Q: What does PBE0-D3(BJ) give for gaseous CoCl2(NHMe2)?
A: The shortest Co-Cl distance (centre to ligand) is 2.146 Å, the longest Co-Cl distance (centre to ligand) is 2.156 Å, the Co-N distance (centre to ligand) is 2.064 Å, the intrinsic atomic orbital charge on the central Co is 1.17 e and the Bader charge on the central Co is 1.16 e.

Q: What does ωB97X-D3(BJ) give for gaseous CoCl3⁺ (quartet, rearranged, cation of: cobalt trichloride)?
A: The shortest Co-Cl distance is 2.055 Å.